First-principles data

[PBEsol] Ca₂La₂Ir₈As₅P₃ (Imm2) (remark: doubtful: the cell and its end members may not have kept one structure): energy of mixing from CaLaIr4P4 and CaLaIr4As4 in the P4/mmm structure = -8.124 meV/atom
[r2SCAN] CaLaIr₄AsP₃ (Imm2) (remark: doubtful: the cell and its end members may not have kept one structure): energy of mixing from CaLaIr4P4 and CaLaIr4As4 in the P4/mmm structure = -17.61 meV/atom